{"formula": "CuNi₂Cl₆", "sg": "C2/m", "xc": "r2SCAN+rVV10", "maximum local magnetic moment [Bohr magnetons]": 1.59, "saturation magnetization [T]": 0.00, "energy change from FM to the most stable non-FM ordering [meV per magnetic atom]": -2}
{"formula": "Cs₂GdInO₄", "sg": "P2₁", "xc": "DFT-r2SCAN", "remark": "the magnetic order is undecided", "net magnetic moment μ [μB/atom]": 0.88}
{"formula": "Cs6AuBiF", "sg": "F-43m", "xc": "DFT-r2SCAN", "V/N [A^3/atom]": 48.6}
{"formula": "Tl₂SrF₄", "sg": "Pbam", "xc": "DFT-PBE", "formation energy from the elements [eV atom⁻¹]": -2.62}
{"formula": "La2NiZn5", "sg": "P21/m", "xc": "DFT-PBE", "compression modulus [GPa]": 66}
{"formula": "CaBiO₃", "sg": "Pnma", "xc": "DFT-r2SCAN", "net magnetic moment μ [μB/atom]": 0.00}
{"formula": "PdSnSb", "sg": "F-43m", "xc": "DFT-r2SCAN", "V/N [A^3/atom]": 23.4}
{"formula": "La₃Ni₂B₂N₃", "sg": "I4/mmm", "xc": "DFT-PBE", "formation energy from the elements [eV atom⁻¹]": -1.01}
{"formula": "Li3FeN2", "sg": "Ibam", "xc": "DFT-r2SCAN", "compression modulus [GPa]": 94}
{"formula": "arsenic trioxide (As₂O₃)", "sg": "C2", "xc": "DFT-HSE06", "calculated smallest valence-to-conduction band separation at the same k-point [eV]": 5.19, "observed": "As2O3 (monoclinic, P21/c): band gap 4.0 eV"}
{"formula": "LiCo₂O₄", "sg": "I4₁/amd", "xc": "DFT-HSE06", "maximum local magnetic moment [Bohr magnetons]": 1.01, "saturation magnetization [T]": 0.19, "energy change from FM to the most stable non-FM ordering [meV per magnetic atom]": 11}
{"formula": "D019 lanthanum trialuminide", "xc": "DFT-PBE", "V/N [A^3/atom]": 22.4}